{"formula": "H* on Ir(211) precovered with 1.6 hfac/nm²", "case": "1.82 nm² cell, hfac: hexafluoroacetylacetonate", "xc": "r2SCAN+rVV10//rev-vdW-DF2", "remark": "the same calculation in rev-vdW-DF2 missed its lab check on clean surfaces; the clean surface's cell may differ in width", "E_ads − E_ads(clean surface), positive if weaker [eV]": 0.05}
{"formula": "Ge(110), with one H on each top Ge atom", "case": "etch step (*Ge)(*GeH)GeF2 + H2O(g) → (*GeH)GeF2(OH) + *GeH (H2O breaking the Ge-Ge back bond; once the site has reacted with 1 HF), 1.36 nm² cell", "xc": "r2SCAN+rVV10", "remark": "the saddle covers only part of the step", "change in zero-point energy from the adsorbed reactant to the transition state [eV]": 0.01, "ZPE correction to ETS (referenced to the separated reactants) [eV]": 0.07}
{"formula": "La,Mo-codoped polar orthorhombic HfO2 (Pca2₁) with 12.5% La and 6.25% Mo on the cation sites", "case": "σ = 0, Hf26La4Mo2O64 SQS (one configuration), monodomain, direction 1 = longest axis, direction 3 = +P defined from the fluorite structure", "xc": "r2SCAN+rVV10", "remark": "not checked against measurements", "piezoelectric constant e33 [C/m2]": -1.78, "piezoelectric constant e31 [C/m2]": -2.30, "piezoelectric constant e32 [C/m2]": -1.40, "piezoelectric constant e15 [C/m2]": -0.25, "piezoelectric constant e24 [C/m2]": 0.63}
{"formula": "α-cristobalite SiO2(101) with 4.9 single silanols per nm²", "case": "band of the C-C stretch of CH3 bonded to C (mixed with the N-C stretch of CH3 bonded to N; the higher in wavenumber of 2 such; 3 modes per cell) at the reacting site after the step O-H* + Hf(NEtMe)4 → O-Hf(NEtMe)3* + HNEtMe, 1.6 nm² cell", "xc": "r2SCAN+rVV10", "remark": "such values missed their lab check in r2SCAN+rVV10; the product may have lower forms", "minimum harmonic wavenumber among the band's modes [cm-1]": 1008, "ω_harm (highest mode of the band) [cm-1]": 1072}
{"formula": "ordered Hf0.5Zr0.5O2", "sg": "Pc", "case": "Hf-site Au (Au_Hf), overall spin moment 0 μB when the defect charge is +1, 1 μB when it is 0", "xc": "HSE", "remark": "such values missed their lab check", "PL FWHM (0 K, electron capture, initial charge +1) [eV]": 0.58}
{"formula": "In in place of one Mo atom 0.7 Å below the Mo(111) surface", "xc": "RPBE on rescaled rev-vdW-DF2 geometries", "remark": "the same calculation in rev-vdW-DF2 missed its lab check on pure metals", "ΔE for host + InH3(g) → host with In in place of one Mo + 3/2 H2(g) + Mo(s) [eV]": -1.71, "E_seg (vs. equivalent site 5.2 Å deep, negative when this site is preferred) [eV]": -1.56}
{"formula": "4H-silicon carbide", "case": "interstitial C paired with Si-site Al (C_i–Al_Si), 4H polytype, charge -1, on the Si site with 4 C at 1.88 to 1.89 Å and the C site with 4 Si at 1.88 to 1.90 Å, atom: Si with 5 C at 1.85 to 1.93 Å, 1.9 Å from the defect", "xc": "PBEsol ΔSCF on r2SCAN geometries", "remark": "such values missed their lab check; the frozen core may make Si's shifts 10 to 20% too large", "Si 2p core-level shift relative to the same site in the perfect crystal [eV]": -0.58, "Si 2p BE shift referenced to the mean over Si sites in the pristine host [eV]": -0.56}
{"formula": "reaction Ru(cyclo[C(CH2CH2)CHCHCHCH])(EtCp)* → Ru(EtCp)* + cyclo[C(CH2CH2)CHCHCHCH]* on Al/Ru-terminated RuAl(110)", "xc": "harmonic transition-state theory on optB88-vdW//rev-vdW-DF2", "remark": "the same calculation in rev-vdW-DF2 missed its lab check on barriers", "log₁₀(k_−1/s⁻¹), reverse step, per site with θ = 1 for each reacting adsorbate, T = 300 °C": 2.1}
{"formula": "Fe atom occupying the B lattice site of a freestanding h-BN single layer", "xc": "HSE", "remark": "depends on the cell's size; a hybrid suits the metal reservoir poorly; not checked against measurements", "neutral defect formation energy referenced to bcc Fe and α-B [eV]": 5.66}
{"formula": "In-Ga-Zn oxide (amorphous, 1:3:6 metal atomic ratio)", "case": "Zn atom (bonded to 4 O; to 5 O without the defect; 3.82 Å from the defect) at interstitial H (charge -1; as H on metal; nearest metals Zn at 1.7 Å, Zn at 1.7 Å, Ga at 2.9 Å, Zn at 3.1 Å and Ga at 3.4 Å)", "xc": "HSE06 on r2SCAN geometries", "remark": "such values missed their lab check; a learned potential made the glass; usually not the lowest form at this charge", "⁶⁷Zn NQCC (C_Q) [MHz]": 50.0}
{"formula": "wurtzite gallium(III) nitride", "sg": "P63mc", "case": "Ga-site Be paired with Ga-site Al (Be_Ga–Al_Ga), charge 0, Cs symmetry, atom: the defect's Be, with 3 N as neighbours", "xc": "r²SCAN", "Einstein frequency along the stiffest axis (all other atoms fixed) [cm-1]": 640, "Einstein-oscillator wavenumber ν̃_E for one atom vibrating along its second-stiffest axis in an otherwise rigid lattice [cm-1]": 634, "ν̃_E (softest axis, all other atoms fixed) [cm-1]": 368}
{"formula": "scandium trialuminide", "sg": "Pm-3m", "case": "randomly located boron interstitial defects (B_i), concentration of 2.9 per 100 host sites, no thermal vibrations, isotropic average", "xc": "LDA + Kubo-Greenwood on PBEsol geometries", "remark": "not checked against measurements", "electrical resistivity in the T → 0 limit [μΩ·cm]": 25.9, "specific residual resistivity of the defects ρ0/c [μΩ cm per % of sites]": 9.0}
{"formula": "amorphous Ga-Zn-O with Ga:Zn = 1:1", "case": "O atom (neighbours Ga at 1.85 Å (which has 4 O), Zn at 2.03 Å (4 O), Zn at 2.04 Å (4 O), Zn at 2.07 Å (5 O)), sample 8, generated by quenching, no defect introduced, smeared by 1 eV, energy axis anchored to the peak position measured for ZnO", "xc": "r2SCAN with a full core hole", "remark": "such values missed their lab check; a learned potential made the glass", "leading-edge position of the O K-edge XAS at σ_abs = 0.25 Mb [eV]": 532.59, "O K-edge XAS centroid (528–548 eV) [eV]": 538.58, "O K-edge NEXAFS peak position (1st of 2) [eV]": 534.7, "O K-edge absorption peak energy (2nd of 2 peaks) [eV]": 541.1}
{"formula": "hafnon (hafnium orthosilicate)", "case": "Hf-site La (La_Hf), charge 0, spin 1/2, about C1 symmetry, nucleus: La with 8 O at 2.30 to 2.48 Å, part of the defect, 4.85 Å from the atom with the most spin", "xc": "PBEsol on HSE06 geometries", "remark": "the defect's images may have set the spin's place", "N↑ − N↓ in the atom's Voronoi cell [electrons]": 0.007}
{"formula": "reaction Al(hfac)I* → Al(hfac)* + I* on Al/Cu-terminated η2-CuAl(001) (axes b < c < a)", "case": "hfac: hexafluoroacetylacetonate", "xc": "rev-vdW-DF2", "remark": "this method puts whole depositions too far uphill", "ΔE of reaction with adsorbates at infinite separation [eV]": 0.32}
{"formula": "surface reaction HCHO* → HCO* + H* over Rh(111) in the presence of 1.9 adsorbed acac groups per nm²", "case": "1.57 nm² cell, acac: acetylacetonate", "xc": "rev-vdW-DF2", "stretched C-H bond length in the TS geometry (bond breaking) [Å]": 1.47, "imaginary frequency of the transition state (magnitude, rigid slab) [cm-1]": 606, "net atomic Bader charges summed over the adsorbate in the transition state [e]": -0.42, "ZPE correction to Ea,fwd [eV]": -0.14}
{"formula": "β-Si3N4(0001) with surface group densities of 6.0 nm⁻² for NH2 and 6.0 nm⁻² for NH", "case": "etch step (*N)2(*NH)SiCl + HF(g) + H2O(g) → (*N)2(*NH)SiF + HCl(g) + H2O(g) (HF replacing Cl, with H2O as the proton's relay), in-plane cell area of 1.50 nm²", "xc": "rev-vdW-DF2//r2SCAN+rVV10", "remark": "not checked against measurements", "simultaneous adsorption energy of both reactant molecules (below zero when bound) [eV]": -1.33}
{"formula": "trinickel aluminide", "sg": "Pm-3m", "case": "P in an interstitial position (P_i), at 1 bar P2, assuming no compound formation", "xc": "r²SCAN", "remark": "not checked against measurements; run without spin, though r2SCAN would give the crystal moments", "log10 of the phosphorus solubility (atoms per host atom) at 400 °C": -2.1, "log10 of the phosphorus solubility (atoms per host atom) at 800 °C": -3.4}
{"formula": "surface reaction CH2CC* → CHCC* + H* on aluminum-terminated D023-ZrAl3(110)", "xc": "rev-vdW-DF2", "remark": "not checked against measurements", "ΔE of reaction with adsorbates at infinite separation [eV]": 0.05}
{"formula": "platinum dialuminide", "sg": "Fm-3m", "case": "Pt-site Nb (Nb_Pt), chemical potentials bounded by the elemental phases or spontaneous vacancy formation, competing compounds not considered", "xc": "RPBE on r2SCAN geometries", "remark": "not checked against measurements", "solution energy of Nb under Pt-rich conditions, relative to bulk Nb [eV]": 4.51, "solution energy of Nb under Al-rich conditions, relative to bulk Nb [eV]": 1.88}
{"formula": "tetragonal WSi2(110)/TiN(111) CSL heterointerface (Ti-terminated TiN) with interstitial B", "case": "one solute per 0.71 nm² of interface, lattice-matched at 4:9 surface cells with a 0.2° twist, mismatch strain of 1.2% and 0.4% taken up by TiN", "xc": "r²SCAN", "remark": "not checked against measurements; an idealized interface, with no sites tried inside the TiN", "E_seg,min (bulk interstitial reference in WSi2, negative = bound) [eV]": -2.19}
{"formula": "the gas-phase oxidative addition RuCl4 + N2H4 → Ru(NH2)2Cl4", "xc": "r2SCAN-D4//ωB97X-D3(BJ) (ωB97X-V for some structures)", "remark": "the same calculation in ωB97M-V missed its lab check on activation energies; DFT didn't confirm the whole path; a ground state's spin is unsure; spin-contaminated; a lower saddle may exist", "singlet TS enthalpy at 298 K with respect to the isolated reactants (step 1 of 2) [kJ/mol]": -96.1}
{"formula": "(P, N) co-doped rutile TiO2 with 1 P replacing Ti and 1 N replacing O in 16 formula units", "case": "lowest-energy config. found, stress = 0, SG Cm", "xc": "DD-PBE0 on r2SCAN+rVV10 geometries", "remark": "not checked against measurements; the rutile cell is partly reconstructed; the rutile cell can't hold a distortion that may lower it", "computed band gap [eV]": 3.2}
{"formula": "reaction SiH2Cl2* → SiH2Cl* + Cl* on Si-terminated TaSi2(10-12) precovered with 9.2 Cl per nm²", "case": "A = 1.53 nm²", "xc": "harmonic transition-state theory on RPBE//rev-vdW-DF2", "remark": "the surface itself rearranges; the layer rearranges into a higher form than its reference, and a lower one may exist; an adsorbed state may be short-lived; the layer has a lower arrangement that the search missed; counts from the reactant's rearranged layer; the top may be too high, as its layer is in a higher form than the reactant's; may include a further rebuilding of the surface; the layer is metastable; only an estimate, as no saddle converged", "log₁₀(k_−1/s⁻¹), reverse step, per site with θ = 1 for each reacting adsorbate, T = 300 °C": -0.2}
{"formula": "MnCl2(10-14) surface", "case": "reaction Mn* + 2 Cl* + dmpe(g) → Mn vacancy + MnCl2(dmpe)(g) (dmpe = 1,2-bis(dimethylphosphino)ethane) at a top Mn atom (originally bonded to 5 Cl), cell area 1.58 nm²", "xc": "HSE06-D3(BJ)//r2SCAN+rVV10", "remark": "not checked against measurements", "ΔE_overall per atom removed [eV]": 1.08}
{"formula": "InGaZnO4", "sg": "P2/m", "case": "N on O's site next to Sn on Ga's site, with its cations ordered, on the O site with 2 Ga + 2 Zn neighbours at a mean 2.03 Å, net spin 1 μB at charge +3 and 0 μB at charge +2", "xc": "r²SCAN", "remark": "one charge is never the lowest (negative U); the pair isn't bound at some charges; one charge would lose its carrier to a band", "generalized coordinate change ΔQ, charge states +3/+2 [amu^½ Å]": 2.86, "ΔR_max between charge states +3 and +2 [Å]": 0.22}
{"formula": "N on the Si site near the interface of HfO2 on Si(001)", "case": "2.1 Å deep in Si, interface 1, top HfO2/Si(001) interface", "xc": "r²SCAN", "remark": "one site in one model; includes a wider rearrangement of the stack; its depth differs with its charge; the same calculation in HSE06 missed its lab check", "thermodynamic transition level ε(+1/0) relative to the Si valence band maximum [eV]": 0.10}
{"formula": "gaseous PH2(hmds)⁻", "case": "doublet, in loosely held pieces, anion of: (bis(trimethylsilyl)amino)phosphine", "xc": "ωB97X-D3(BJ)", "remark": "the ion is at best metastable", "net Hirshfeld charge on the P atom [e]": -0.12, "Hirshfeld ρs(P)": 0.70}
{"formula": "interstitial Ga near the interface of amorphous SiO2 on amorphous InGaZnO4 (model 2)", "case": "2.3 Å into the amorphous SiO2 from interface 2, bonded to 5 O at charge +3, bonded to 1 O at charge +1, Fermi level at the VBM of amorphous InGaZnO4, against α-Ga", "xc": "HISS", "remark": "one site in one model; not converged with the cell's size; an unsure charge correction; its depth differs with its charge; a hybrid's energy for a metal is a doubtful reference; not checked against measurements", "defect formation energy E_f for q = +3 [eV]": -9.36}
{"formula": "bixbyite In2O3(111) with a bridging hydroxyl coverage of 3.4 OH/nm²", "case": "reaction OH* + AcOH → OAc* + H2O (surface group's replacement), surface supercell of 1.78 nm²", "xc": "r2SCAN+rVV10", "remark": "not checked against measurements", "reaction energy ΔE, separated reactants → separated products, at the most favorable site found [eV]": -0.94}
{"formula": "hexagonal lanthana", "sg": "P-3m1", "case": "La-site Sc (Sc_La), charge -1, spin 1/2, about Cs symmetry, nucleus: La with 7 O at 2.34 to 2.84 Å, with the most spin", "xc": "HSE", "remark": "the cell is far too small for this state", "N↑ − N↓ in the atom's Voronoi cell [electrons]": 0.092, "s contribution to the site's PAW-sphere spin magnetisation [electrons]": 0.001, "p-orbital spin population in the atom's PAW sphere [electrons]": 0.003, "d-orbital spin population in the atom's PAW sphere [electrons]": 0.040, "f-orbital spin population in the atom's PAW sphere [electrons]": 0.008}
{"formula": "iPrOH adsorbed on bare Si0.5Ge0.5(100), with buckled dimers (p(2×2))", "case": "coverage 0.82 × 10¹⁴ cm⁻², molecular state", "xc": "ωB97M-V//r2SCAN+rVV10", "remark": "the same calculation in r2SCAN+rVV10 missed its lab check; one random arrangement of the alloy", "adsorption energy, negative when adsorption is favourable [eV]": -1.53}